First-principles data

* Si(100)-(2×1), with one I on each dimer atom, etch step (*Si)2(*SiI)SiI + H2O(g) + H2O(g) → (*Si)2(*SiI)Si(OH) + HI(g) + H2O(g) (H2O replacing I, with a second H2O as the proton's relay), 1.18 nm² cell: transition-state theory on r2SCAN+rVV10 (remark: this method missed its lab check on barriers; a higher saddle may lie on the way; includes the strain of a crowded layer) common logarithm of the rate coefficient in s⁻¹ for crossing the barrier from the adsorbed state at 25 °C -7.3, common logarithm of the rate coefficient in s⁻¹ for crossing the barrier from the adsorbed state at 250 °C -0.9, common logarithm of the rate coefficient in s⁻¹ for crossing the barrier from the adsorbed state at 600 °C 2.5